When Si substituting for Sb in GaSb (global-minimum configuration found for each charge state) is calculated with r2SCAN meta-GGA (remark: not checked against measurements), the isotropic elastic dipole in charge state -1 with the Fermi level at the VBM (positive for lattice expansion) is -5.7 eV.
We ran RPBE ΔSCF on r2SCAN+rVV10 geometries on a C atom (bonded to 3 H and Si; one of 3 alike) of intact adsorbed SiMe3(OH) on bare NiSi(010), in the setting Pnma, whose b is the shortest axis (coverage 0.89 per nm²) (remark: not checked against measurements; the thin slab distorts; the surface is metastable, as it has a lower form; the hole is probably overscreened in this small cell) and found that its core-level C 1s binding-energy shift (relative to C bonded to 3 H and Si in gaseous SiMe3(OH), after adding the adsorbate-free surface's work function) is -0.52 eV.
When hydrolytic cleavage of the silicon–carbon bond of the low-k organosilicate model compound Si(OH)3-CH3 by H3O⁺ in aqueous acid (1 further explicit water, etchant at 1 mol/L, dissociative path) is calculated with DLPNO-CCSD(T)/CBS//B3LYP-D4 plus ωB97M-V/SMD solvation (remark: this method missed its lab check; with so few waters the barrier may be far off), the ΔG‡ at 25 °C (maximum rise in G from the reactants or any prior minimum) is 164.6 kJ mol⁻¹ and the log10 of the per-bond transition state theory rate in s⁻¹ at 25 °C in 1 M etchant is -16.0.
When gaseous CH2FCH2 (name: 2-fluoroethyl radical) is calculated with binary-encounter-Bethe (BEB) theory on G0W0 levels//ωB97X-D3(BJ) (remark: not checked against measurements), the E(σ_max) for electron-impact ionization is 88 eV.
We ran RPBE//rev-vdW-DF2 on NH2 adsorbed on Ir(111) precovered with 1.9 CH2CHCH2 per nm² (1.03 nm² cell) (remark: the same calculation in rev-vdW-DF2 missed its lab check on clean surfaces) and found that its energy of formation from NH3(g) and H2(g) is 0.28 eV and its shift in adsorption energy vs. the clean surface (positive if weaker) is 0.20 eV.
We ran rev-vdW-DF2//r2SCAN+rVV10 on the etch step (*O)2Si(OH)2 + HF(g) + HF(g) → (*O)2SiF(OH) + HF(g) + H2O(g) (HF replacing OH, with a second HF as the proton's relay) on hydroxylated α-quartz SiO2(0001) surface with a geminal silanol density of 9.7 OH/nm² (1.44 nm² slab cell) (remark: not checked against measurements) and found that its total adsorption energy of both molecules before reaction, negative if bound is -1.10 eV.
We ran harmonic transition-state theory on RPBE//rev-vdW-DF2 on the reaction RhCl(CO)2* → Rh(CO)2* + Cl* on Rh(211) precovered with 10.3 B per nm² (1.07 nm² cell) (remark: may be too fast, as any rise to the separated fragments isn't counted) and found that its log10 of the reaction probability per incident gas molecule at 300 °C is 0.0.
We ran HSE06 ΔSCF on r2SCAN geometries on F on N's site next to Sc on Ga's site in wurtzite GaN [P63mc] (charge 0, atom: N with 3 Ga at 1.91 to 1.95 Å and 1 Sc at 2.09 Å, 2.1 Å from the defect) (remark: such values missed their lab check) and found that its N 1s core-electron binding energy shift (ΔCEBE) relative to the pristine lattice is -0.46 eV.